DFT results

gaseous WPhCl5, name: pentachloro(phenyl)tungsten by ωB97X-D3(BJ) -> largest Cl–W–Cl bond angle 175 °
gaseous WCl5(AsH3), name: (arsine)pentachlorotungsten by ωB97X-D3(BJ) -> largest Cl–W–Cl bond angle 175 °